At the DFT (PBEsol) level, NbCo₆Ge₃Si₃ [P6mm] shows a V/N of 12.0 Å³/atom.
According to PET-OMat-S (machine-learned potential), La₂MnSb₄ [P4̄m2] (strained +1.8% in shear between [100] and [001]) has a strain energy per atom of 0.922 meV per atom and a tangential stress of 0.545 GPa.
At the vdW-DF-cx level, ordered In₀.₈Al₀.₂P [R3m] (uniaxially strained by -1% along [0001]) shows a hole effective mass m_h* harmonically averaged over directions of 0.197 m_0.
According to r2SCAN+D3(BJ), ordered NbWS₂.₅Te₀.₅Se [Pm] has a V/N of 20.4 Å³/atom.
At the B3PW91 level, K₄AgAuSbAs [Cm] ((001) biaxial strain, ε = +0.75%) shows a calculated energy band gap of 2.01 eV.
According to PW91, SrPt₅ [P6/mmm] has a DOS near E_F (about ±0.2 eV) of 0.578 states/eV per atom.
According to HSE06 hybrid DFT, ordered Sn₀.₁₂₅Si₀.₈₇₅ [P4̄3m] ((001) biaxial strain, ε = +0.5%) has a calculated direct gap E_g,dir of 0.741 eV.
At the MACE-MPA-0 (machine-learned potential) level, KCu₂NbSe₄ [Ama2] ((001) biaxial strain, ε = -2.4%) shows a strain energy per atom of 3.228 meV per atom and an average in-plane stress (tensile positive) of -0.859 GPa.